Calculations on monoclinic Cu2HgIn2S5 (space group Cm) with HISS yield a theoretical min. direct gap of 1.216 eV and a directionally averaged hole effective mass (harmonic mean) of 0.445 m0. With hybrid DFT (HSE06), we obtain for a (001) slab of orthorhombic TaVB3 (space group Cmcm) (9.1 Å thin film) an E_vac − EF of 4.59 eV. With DFT (r2SCAN), we obtain for a (100) slab of η-UO3 (13.0 Å thin film) a conduction band minimum below the vacuum level of 5.20 eV. Calculations on a (110) slab of tetragonal YTi2Ru3 (space group P4/mmm) (4.4 Å thin film) with BLYP (remark: doubtful: it includes the strain energy of another functional's geometry) yield a surface energy σ of 1.46 J m-2. Calculations on monoclinic BaPb3O4 (space group Pm) with rSCAN yield a me* of 0.45 m0. Calculations on Ni substituting for Pt (site 3 of 3) in Pt5Au (space group P4/mmm) (1 in 20) with hybrid DFT (HSE06) yield an average DOS within approximately ±0.4 eV of the Fermi level of 0.576 states/eV per atom, a spin polarization P close to the Fermi level of -41.01 %, a total magnetic moment per cell of 11.34 μ_B and a largest on-site spin moment of 1.460 μ_B. With DFT (LDA), we obtain for Ag2CdSiS4 (space group Pmn21) a directionally averaged hole effective mass (harmonic mean) of 0.815 m0. With r2SCAN+rVV10, we obtain for a neutral Sb vacancy defect in triclinic Ge2SbS3 (space group P-1) (36 atoms per supercell, pure elements as reference) a formation enthalpy of 0.24 eV.